DFT results

1. RbBrF [I4/mmm], constrained to the RbClF lattice: PBEsol electron effective mass 1.02 m_0
2. AgSr2O2I [R-3m], constrained to the Sr2AgO2Br lattice: PBEsol electron effective mass 0.79 m_0
3. BeAs2 [C2/c], +1.6% biaxial strain in the (001) plane: HSE06 electron effective mass 0.20 m_0
4. C7H4Cl2Se [P21/m]: rVV10 (remark: doubtful) electron effective mass 4.81 m_0
5. Al3Ga5Se5S3 [P3m1], at 3 gigapascals: LDA electron effective mass 0.45 m_0
6. Bi2Ca5O2 [P4/mmm]: SCAN electron effective mass 0.18 m_0
7. C2H6S2 [P2_12_12_1]: HSE06+D3(BJ) electron effective mass 1.60 m_0
8. SiO2 (silicon dioxide) [P2_1/c]: PBEsol electron effective mass 0.58 m_0 [expt.: SiO2 (amorphous): electron mass = 0.5 m_e (film, tunnelling effective mass, thermally grown thin oxide, Fowler-Nordheim tunnelling)]
9. Al3BP4 [R3m]: revTPSS electron effective mass 0.35 m_0
10. C4H3OsO4P [Cc], constrained to the C4H3FeO4P lattice: r2SCAN+rVV10 electron effective mass 2.70 m_0
11. Ga2Se2Te [I4_1md], biaxial ε∥ = -1.5%, (001) plane: r2SCAN+D3(BJ) (remark: doubtful) electron effective mass 0.41 m_0
12. Li8SF6 [R-3]: r2SCAN electron effective mass 0.71 m_0
13. ZnHg2Mg2Te5 [I-4m2]: vdW-DF-C09 electron effective mass 0.07 m_0
14. Sr2LaTaO6 [R-3], on the lattice of Ca2LaTaO6: mBJ electron effective mass 1.35 m_0
15. orthorhombic perovskite BTO, [010], [100] shear strain component = +1.5%: r2SCAN electron effective mass 0.83 m_0 [expt.: unstrained BaTiO3 (phase not stated): electron mass = 10 m_e (smallest effective mass, slightly oxygen-deficient)]
16. YVO4 (yttrium orthovanadate) [I4_1/amd], biaxial ε∥ = +1%, (100) plane: HSE06 electron effective mass 1.10 m_0
17. Fr3KBr4 [Cmmm]: HSE06 electron effective mass 0.36 m_0
18. Sn3TeSeS4, 2D slab: PBEsol (remark: doubtful) electron effective mass 0.34 m_0
19. PbSnLa4O10 [P2/m], +4.5% strain along the [010] axis, no transverse cell relaxation: LDA electron effective mass 0.33 m_0
20. InSiTe3, 2D slab, ε_biax = +1.5% in plane: HSE06 electron effective mass 0.34 m_0
21. GaAl3Sr2Se8 [Pm]: r2SCAN electron effective mass 0.58 m_0
22. ordered Mg0.5Cd0.5Te [P-4m2]: LMBJ electron effective mass 0.20 m_0
23. 1T-hafnium disulphide, uniaxial [0001] strain of +2%: HSE06+D3 electron effective mass 0.58 m_0
24. AgGaCl4 [P-1]: PBEsol+D3(BJ) electron effective mass 0.43 m_0